[B3LYP] chalcopyrite AgFeSe2 (space group I-42d) (remark: in its own antiferromagnetic order): magnetization M = 0.00 μ_B/atom
[DFT (LDA)] perovskite potassium cobalt fluoride (space group Pm-3m) (remark: in its own antiferromagnetic order): magnetization M = 0.00 μ_B/atom